First-principles data

BaPd4O8 [R-3m] by HSE06 -> formation enthalpy -0.62 eV/atom
BaIrPtO6 [P312], +1% isotropic strain within the (0001) plane by HSE06 -> εzz (z normal to the (0001) plane) -1.147 %
Ti2Cl3Br3 [Amm2], -1.5% isotropic strain within the (010) plane by r2SCAN+D3(BJ) -> largest Br–ligand distance in the first coordination shell 2.571 Å, εzz (z normal to the (010) plane) 0.827 %
Fe5CoNi6 [Cmmm] by PBEsol -> net magnetization 1.54 Bohr magnetons per atom
ferroelectric lithium metatantalate by PBEsol0 -> calculated bandgap energy 5.98 eV [lab value: band gap = 4.7 eV]
Co5Pt4 [I4/mmm] by WC -> net magnetization 1.16 Bohr magnetons per atom
CoAuAgIn [I-4m2], pressure: 1.5 GPa by AM05 -> density of states within about 0.4 eV of the Fermi energy 0.810 states/eV per atom, maximum site-projected spin moment 1.159 μ_B
Cd2Zn2SSe3 [P3m1] by r2SCAN -> bulk modulus 60 GPa
CoGe2 (cobalt digermanide) [C2/m] by HSE06 -> atomic volume 14.0 Å3/atom
Cd8SeTe7 [Pmm2] by MACE-MPA-0 (machine-learned potential) -> formation enthalpy -0.50 eV/atom
MoP2 (molybdenum diphosphide) [Pa-3] by r2SCAN -> theoretical density 4.809 g/cm3, average nearest-neighbour interatomic distance 2.298 Å, lattice parameter a 6.019 Å, shortest interatomic distance involving Mo 2.542 Å
TaMoIr2Co4 [Cmmm], -1.5% [001] uniaxial strain by PBEsol -> lattice parameter a 7.311 Å, b 7.452 Å, unit cell dimension c 3.644 Å, theoretical density 15.00 g/cm3, average nearest-neighbour interatomic distance 2.573 Å, shortest Co–neighbor distance in the first coordination shell 2.562 Å
Nd2MnRePb2 [P-4m2] by PBEsol -> theoretical density 10.80 g/cm3, average nearest-neighbour interatomic distance 2.898 Å, lattice parameter a 4.495 Å, unit cell dimension c 7.183 Å, ⟨d⟩ from the Pb site to its 4 NNs 2.801 Å
Cd6S2SeTe3 [P3m1] by SevenNet-l3i5 (machine-learned potential) -> atomic volume 31.8 Å3/atom
FeCoGa [I4mm] by AM05 -> density of states within about 0.2 eV of the Fermi energy 0.725 states/eV per atom, average vF 3.281 10⁵ m/s, spin polarization near the Fermi level -37.57 %, maximum site-projected spin moment 2.242 μ_B
Ba4NiBiO8 [Cmmm], +3% uniaxial strain along [001] by r2SCAN -> largest O–ligand distance in the first coordination shell 2.158 Å, mean ε_trans -0.693 %
CrFe5Tl2 [I4/mmm] by PBEsol (remark: doubtful) -> unit cell dimension c 11.70 Å
AlB2-type tantalum diboride, -1% [0001] uniaxial strain by TPSS -> density of states within about 0.2 eV of the Fermi energy 0.329 states/eV per atom, average vF 8.832 10⁵ m/s
AlGaS2Se [Cmc21], -0.8% isotropic strain within the (010) plane by mTASK -> mh* (harmonic average over directions) 1.177 m₀
CO2 (carbon dioxide) [Pbcn] by r2SCAN (remark: doubtful) -> mh* (harmonic average over directions) 3.599 m₀
KGaS2 (potassium gallium disulfide) [I-42d] by vdW-DF3-opt2 -> calculated bandgap energy 2.37 eV
CsRbLi2Te2 [P4mm] by PBEsol -> θD from elastic constants 162.2 K
GaBN2 [P-4m2], uniaxially strained by +2% along [110], zero transverse strain by HSE06 -> calculated smallest direct gap 4.751 eV, E_strained − E_unstrained 4.495 meV per atom, uniaxial stress σ (positive in tension) 8.674 GPa
Al5As2Sb3 [R-3m] by r2SCAN -> density of states within about 0.2 eV of the Fermi energy 0.357 states/eV per atom